DFT results

Within PBEsol on rescaled r²SCAN geometries, cleavage through a sheet of Au on Al sites in the (111) plane of Al in Fm-3m (3.63 Au per nm² or 1 per 4 primitive cells of the plane, neutral cell, cut between atomic planes 2.30 Å apart) (remark: the same calculation in r2SCAN missed its lab check) is found to have a change in relaxed cleavage energy per gold atom (energy of segregation from the crystal to the cleaved surface, negative means embrittlement) of -0.17 eV and a relative shift of the relaxed separation work from the pure-crystal value of -4.9 %.